Ca5Al2Bi6(1 0 0) slab (space group Pbam, no. 55), outermost layer Bi, subsurface Ca (out of CaBi2), Al, Ca, Bi, Ca, Bi, 2 Bi (out of CaBi2) and Ca / r²SCAN+rVV10 / surface energy: 0.67 J/m²
Sc2SbSe(0 1 1) slab (space group Pmmn, no. 59), outermost layer Se, subsurface Sc / r²SCAN / surface energy: 0.84 J/m²
NiNb2O6(1 0 0) slab (space group P4_2/mnm, no. 136), outermost layer 3 O, subsurface NiNb2 / r²SCAN+U / surface energy: 1.09 J/m²
La3Cu2Sn2 (space group Immm), (011) surface, ending in half a plane of La over Sn / r²SCAN / surface energy: 1.24 J/m²
Mo8O23 (space group P2/c), (010) surface, ending in half a plane of O over 4 Mo / r²SCAN+U / surface energy: 0.23 J/m²
Y3Mg2RhIr2In(0 1 0) slab (space group Amm2, no. 38), outermost layer Y, subsurface Ir / r²SCAN / surface energy: 1.33 J/m²
FeNi3(0001) slab (space group P6_3/mmc, no. 194), outermost layer FeNi3, subsurface FeNi3 / r²SCAN / surface energy: 2.20 J/m²
InMoO4(0001) slab (space group P-3m1, no. 164), outermost layer half a plane of In, subsurface O / r²SCAN+U / surface energy: 0.15 J/m²
Y2PTe(0001) slab (space group P6_3/mmc, no. 194), outermost layer half a plane of Te, subsurface Y / r²SCAN+rVV10 / surface energy: 1.27 J/m²
FeP3O11(1 1 -1) slab (space group C2/c, no. 15), outermost layer O, subsurface half a plane of O, O, P, half a plane of O, O, O and P / r²SCAN+U / surface energy: 0.34 J/m²
Th2N2Te(1 0 1) slab (space group I4/mmm, no. 139), outermost layer Th, subsurface N / r²SCAN / surface energy: 1.10 J/m²
Sr2ZnGe2O7(1 0 0) slab (space group P-42_1m, no. 113), outermost layer half a plane of ZnO, subsurface O / r²SCAN / surface energy: 1.22 J/m²
Ba3Gd2O7 (space group I4/mmm), (001) surface, ending in O over Ba / r²SCAN / surface energy: 0.65 J/m²
KTb2CuS4(1 0 0) slab (space group Cmcm, no. 63), outermost layer KTb2CuS4, subsurface KTb2CuS4 / r²SCAN / surface energy: 0.87 J/m²
Na2Cu5Si4O14(0 1 0) slab (space group P-1, no. 2), outermost layer Cu, subsurface CuO / r²SCAN / surface energy: 0.89 J/m²
HfSiTe4(0 1 0) slab (space group Cmc2_1, no. 36), outermost layer Te, subsurface Te and Te / r²SCAN+rVV10 / surface energy: 0.19 J/m²
Tb2FeGa8 (space group P4/mmm), (101) surface, ending in half a plane of Ga over Ga and Tb / r²SCAN / surface energy: 1.21 J/m²
Sc4Ni3Zn(1 0 1) slab (space group P4/mmm, no. 123), outermost layer half a plane of Ni, subsurface 2 Sc / r²SCAN / surface energy: 1.53 J/m²
SmCuS2(0 0 1) slab (space group P2_1/c, no. 14), outermost layer half a plane of S, subsurface Cu / r²SCAN / surface energy: 0.71 J/m²
La3NbO7 (space group Pnma), (100) surface, ending in half a plane of O over LaNb, half a plane of O, La4O6 and 4 O / r²SCAN / surface energy: 1.07 J/m²
GeSiS4 (space group I-4), (001) surface, ending in half a plane of Ge over 2 S / r²SCAN / surface energy: 0.62 J/m²
CoF2 (space group P42/mnm), (110) surface, ending in F over Co2F2 / r²SCAN+U / surface energy: 0.69 J/m²
Zr2Si(1 0 0) slab (space group I4/mcm, no. 140), outermost layer half a plane of Si, subsurface Zr / r²SCAN / surface energy: 2.53 J/m²
Bi4Si3O12 (space group I-43d), (110) surface, ending in half a plane of O over half a plane of Bi, half a plane of O, Si, 2 O, Bi, O, O, Si, O, O, Bi, 2 O, Si and 2 O / r²SCAN / surface energy: 0.86 J/m²